* 3C-silicon carbide, Ru_Si, neutral defects at 1e20 cm⁻³: HSE06 (partly with r²SCAN force constants) + T-matrix and Boltzmann transport (remark: the same calculation in r2SCAN missed its lab check; from a small supercell, whose images affect the defect strongly) defect contribution to the mean phonon scattering rate at 2 THz 0.73 ns⁻¹, defect contribution to the mean phonon scattering rate at 3 THz 8.2 ns⁻¹, defect contribution to the mean phonon scattering rate at 4 THz 200 ns⁻¹, defect contribution to the mean phonon scattering rate at 6 THz 94 ns⁻¹, defect contribution to the mean phonon scattering rate at 8 THz 69 ns⁻¹, defect contribution to the mean phonon scattering rate at 12 THz 72 ns⁻¹